Computed values

## rock-salt calcium monoselenide, (001)-plane biaxial strain: +1.2%
DFT (LDA) results
E_strain: 3.057 meV atom⁻¹
mean in-plane stress (negative in compression): 1.605 GPa

## nickel disilicide (Fm-3m), uniaxially strained by -2.25% along [001], zero transverse strain
GFN1-xTB (tight binding) results
E_strain: 2.626 meV atom⁻¹
applied uniaxial stress (σ > 0 for tension): -2.632 GPa

## zincite (zinc(II) oxide), +3.6% biaxial strain in (0001), no Poisson relaxation
SevenNet-l3i5 (machine-learned potential) results
E_strain: 28.16 meV atom⁻¹
mean in-plane stress (negative in compression): 9.383 GPa

## diamond (carbon), (001)-plane biaxial strain: +2%
GFN1-xTB (tight binding) results
E_strain: 16.08 meV atom⁻¹
mean in-plane stress (negative in compression): 22.50 GPa

## B6P (R-3m), +2.4% biaxial strain in the (0001) plane, other dimensions held
WC results
E_strain: 16.72 meV atom⁻¹
mean in-plane stress (negative in compression): 12.25 GPa

## Cu2Al3 (P-3m1), -1% biaxial strain in the (0001) plane
PET-MAD-S 1.6 (machine-learned potential) results
E_strain: 2.346 meV atom⁻¹
mean in-plane stress (negative in compression): -2.594 GPa

## fluorite-type barium difluoride, -1.2% strain applied along the [001] axis
vdW-DF results
E_strain: 0.726 meV atom⁻¹
applied uniaxial stress (σ > 0 for tension): -0.947 GPa

## rubidium azide (P4/mmm), +3% biaxial strain in (100), no Poisson relaxation
DFT-PBEsol results
E_strain: 5.586 meV atom⁻¹
mean in-plane stress (negative in compression): 1.613 GPa

## B2 CoAl (Pm-3m), +2.25% biaxial strain in the (111) plane, other dimensions held
EAM (force field) results
E_strain: 11.15 meV atom⁻¹
mean in-plane stress (negative in compression): 5.504 GPa

## zinc-blende cadmium(II) sulfide, (111)-plane biaxial strain: +2%
revPBE+D3(BJ) results
E_strain: 5.185 meV atom⁻¹
mean in-plane stress (negative in compression): 1.782 GPa

## HfSiC2 (P-4m2), (001)-plane biaxial strain: +1%
DFT-r2SCAN results
E_strain: 2.275 meV atom⁻¹
mean in-plane stress (negative in compression): 2.755 GPa

## zinc-blende InP (F-43m), +1% biaxial strain in the (111) plane
PW91 results
E_strain: 2.079 meV atom⁻¹
mean in-plane stress (negative in compression): 1.266 GPa

## Co2LaB2 (I4/mmm), uniaxially strained by +3% along [001], zero transverse strain
CHGNet 0.3.0 (machine-learned potential) results
E_strain: 5.849 meV atom⁻¹
applied uniaxial stress (σ > 0 for tension): 4.471 GPa

## rhombohedral elemental antimony (R-3m), (0001)-plane biaxial strain: +1%
PET-OMAD-S (machine-learned potential) results
E_strain: 1.603 meV atom⁻¹
mean in-plane stress (negative in compression): 0.846 GPa

## cubic niobium(IV) carbide, +1.5% strain applied along the [001] axis
SevenNet-0 (machine-learned potential) results
E_strain: 3.845 meV atom⁻¹
applied uniaxial stress (σ > 0 for tension): 7.104 GPa

## W2Zr (Fd-3m), +1% biaxial strain in (110), no Poisson relaxation
EAM (force field) results
E_strain: 5.695 meV atom⁻¹
mean in-plane stress (negative in compression): 4.807 GPa

## hexagonal gallium(III) nitride, (0001)-plane biaxial strain: -1%
SevenNet-0 (machine-learned potential) results
E_strain: 2.885 meV atom⁻¹
mean in-plane stress (negative in compression): -3.991 GPa

## wurtzite AlN (P63mc), -1% biaxial strain in the (0001) plane
MEAM (force field) results
E_strain: 2.347 meV atom⁻¹
mean in-plane stress (negative in compression): -3.698 GPa

## Mg2Si (Fm-3m), -2.25% biaxial strain in the (001) plane
DFT-PBEsol results
E_strain: 9.289 meV atom⁻¹
mean in-plane stress (negative in compression): -3.252 GPa

## ZnMgSSe (P3m1), (0001)-plane biaxial strain: -1.5%
PET-OMat-S (machine-learned potential) results
E_strain: 3.346 meV atom⁻¹
mean in-plane stress (negative in compression): -1.567 GPa

## ZnSiN2 (R3m), -1.5% biaxial strain in the (0001) plane
SevenNet-l3i5+D3(BJ) (machine-learned potential) results
E_strain: 6.085 meV atom⁻¹
mean in-plane stress (negative in compression): -6.290 GPa

## NaCl-type scandium monoarsenide, (001)-plane biaxial strain: +2.4%
MACE-MPA-0 (machine-learned potential) results
E_strain: 13.73 meV atom⁻¹
mean in-plane stress (negative in compression): 4.145 GPa

## rutile stannic oxide, +1.5% biaxial strain in (001), no Poisson relaxation
rigid-ion Morse (force field) results
E_strain: 7.924 meV atom⁻¹
mean in-plane stress (negative in compression): 6.780 GPa

## antifluorite disodium sulfide (Fm-3m), +3% biaxial strain in (110), no Poisson relaxation
DFT (LDA) results
E_strain: 9.284 meV atom⁻¹
mean in-plane stress (negative in compression): 2.103 GPa

## SnSi3 (P3m1), -0.8% biaxial strain in the (0001) plane
GFN1-xTB (tight binding) results
E_strain: 1.424 meV atom⁻¹
mean in-plane stress (negative in compression): -1.187 GPa

## β-elemental tin, (001)-plane biaxial strain: -1%
PET-MAD-S 1.6 (machine-learned potential) results
E_strain: 1.792 meV atom⁻¹
mean in-plane stress (negative in compression): -1.061 GPa

## zinc-blende AlP (F-43m), -4.5% biaxial strain in the (001) plane, other dimensions held
DFT-PBE results
E_strain: 53.91 meV atom⁻¹
mean in-plane stress (negative in compression): -10.08 GPa

## ordered Ga0.5Al0.5N (R-3m), -0.8% strain applied along the [0001] axis
DFT-PBE results
E_strain: 1.024 meV atom⁻¹
applied uniaxial stress (σ > 0 for tension): -4.403 GPa

## rock-salt PbSe (Fm-3m), +1.5% uniaxial strain along [001]
GFN1-xTB (tight binding) results
E_strain: 5.015 meV atom⁻¹
applied uniaxial stress (σ > 0 for tension): 4.012 GPa

## MgO (Fm-3m), +6.75% shear strain between [001] and [110]
rigid-ion Morse (force field) results
E_strain: 14.26 meV atom⁻¹
shear component of the stress tensor: 7.112 GPa

## 3C-carborundum, +3% biaxial strain in (110), no Poisson relaxation
MEAM (force field) results
E_strain: 30.12 meV atom⁻¹
mean in-plane stress (negative in compression): 14.63 GPa

## PtHfSi (F-43m), (111)-plane biaxial strain: +0.75%
vdW-DF-cx results
E_strain: 2.038 meV atom⁻¹
mean in-plane stress (negative in compression): 2.318 GPa